Calculated properties

triclinic Na2Ba2UO2S4 (P-1, #2), V_Ba, defect formation energy minimized over growth conditions
functional: r2SCAN with HSE06 band edges
remark: further charges may be stable
formation energy with Fermi level in mid gap: 1.54 eV

tetragonal TbMn4Al8 (I4/mmm, #139), (101) facet, terminated by TbMn2Al2 over Al
functional: r²SCAN
work function: 3.82 eV

tetragonal Cu2MoSe4 (P-42m, #111), Mg_Cu, defect formation energy minimized over growth conditions
functional: r2SCAN+rVV10 with HSE06 band edges
remark: further charges may be stable
formation energy with Fermi level in mid gap: 1.95 eV

orthorhombic Ca5Al2Sb6 (Pbam, #55), Ge_Sb, lattice site 4h, frac. coords 0.02 0.4 0.5, in the growth limit where the defect forms most readily
functional: r2SCAN+rVV10 with HSE06 band edges
remark: further charges may be stable
formation energy with Fermi level at valence band top (charge +1): 0.53 eV
formation energy with Fermi level at valence band top (charge 0): 0.42 eV
formation energy with Fermi level at valence band top (charge -1): 0.66 eV

LaMnCoGe2 (I-4m2), (101) surface, ending in Mn over Ge and, on the other side, ending in La over Co
functional: r²SCAN
mean surface energy: 1.45 J/m²
mean tensile surface stress averaged over directions: 0.6 N/m

trigonal MnCo3Al2 (P-3m1, #164), (10-11) facet, terminated by a half-occupied layer of Mn2Al over 3 Co
functional: r²SCAN
surface energy: 2.78 J/m2

zinc-blende InP, nearest-neighbor V_In–Si_In pair
functional: r²SCAN
remark: Si_In–v_In can rearrange into a lower defect
lowest energy found relative to the nearest pair (charge -2, 5.91 Å apart): 0.29 eV

tetragonal Hf2Pt2InSb (I-42d, #122), (001) facet, terminated by a half-occupied layer of Pt over Hf2InSb
functional: r²SCAN
outer atoms move out from slab middle (Pt): -0.37 Å

alpha-SnS, Sn_S
functional: r2SCAN+rVV10 with HSE06 band edges
remark: further charges may be stable
transition level above valence band (+4/+1): 0.20 eV
transition level below conduction band (+4/+1): 0.98 eV
transition level above valence band (+1/0): 0.24 eV
transition level below conduction band (+1/0): 0.94 eV
transition level above valence band (0/-1): 0.66 eV
transition level below conduction band (0/-1): 0.52 eV

L10 FePt, neutral V_Pt, under platinum-rich conditions
functional: r²SCAN
defect formation energy: 2.20 eV

triclinic Gd3CuO6 (P-1, #2), (01-1) facet, terminated by a half-occupied layer of CuO2 over GdO
functional: r²SCAN
moment within spheres of topmost atoms (Gd): 6.75 μB

orthorhombic BaHfF6 (Cmme, #67), H_i, defect formation energy minimized over growth conditions
functional: r2SCAN with HSE06 band edges
formation energy with Fermi level in mid gap: 1.14 eV

tetragonal PtS (P42/m, #84), V_Pt, Wyckoff position 2e (0, 0, 0.25), at the chemical potential limit most favorable to the defect
functional: r2SCAN with HSE06 band edges
formation energy with Fermi level in mid gap: 1.57 eV

orthorhombic Ba2BiInSe5 (Cmc21, #36), (100) facet, terminated by Ba2BiInSe5 over Ba2BiInSe5
functional: r2SCAN+rVV10
filled surface states above valence top: 0.10 eV
tensile surface stress averaged over directions: 0.0 N/m

monoclinic InAl3N4 (Cm, #8), (010) facet, terminated by InAl3N4 over InAl3N4
functional: r²SCAN
empty surface states below conduction bottom: 0.54 eV
tensile surface stress averaged over directions: -0.3 N/m

Cu2ScInO4 (P-3m1), Sc on Cu's site, in the growth that favours it most
functional: r2SCAN with HSE06 band edges
remark: further charges may be stable
formation energy with Fermi level at valence band top (charge +2): 1.68 eV

SrSiO3 (P-1), interstitial Si, in the growth that favours it most
functional: r2SCAN with HSE06 band edges
formation energy with Fermi level at valence band top (charge +4): -8.65 eV
formation energy with Fermi level at valence band top (charge +3): -5.41 eV
formation energy with Fermi level at valence band top (charge +2): -3.39 eV
formation energy with Fermi level at valence band top (charge +1): 0.67 eV
formation energy with Fermi level at valence band top (charge 0): 4.74 eV
formation energy with Fermi level at valence band top (charge -1): 9.13 eV

SrW2O6 (C2/m), (001) surface, ending in half a plane of Sr over 3 O
functional: r2SCAN+U
surface energy: 0.79 J/m2

BaBi2O4 (C2/m), (001) surface, ending in O over BaBi
functional: r2SCAN+rVV10
tensile surface stress averaged over directions: 0.1 N/m

rhombohedral Ba2CaPt7B2 (R-3m, #166), (0001) facet, terminated by a half-occupied layer of Pt over Ba
functional: r²SCAN
work function: 2.32 eV

wurtzite GaN, nearest-neighbor O_N–Al_Ga pair
functional: HSE
net spin moment (charge +1): 0 μB

Ti3Al0.5In0.5C (Pm-3m, #221), random solid solution
functional: r²SCAN
mean nearest neighbour distances (Ti–Al): 2.94 Å
mean nearest neighbour distances (Ti–In): 3.00 Å

orthorhombic FeSbO4 (Cmmm, #65), (131) facet, terminated by O over O and FeSb
functional: r2SCAN+U
moment within spheres of topmost atoms (Fe): 3.74 μB

tetragonal AuSn4 (I41/a, #88), (101) facet, terminated by Sn over Sn and Au
functional: r²SCAN
work function: 4.25 eV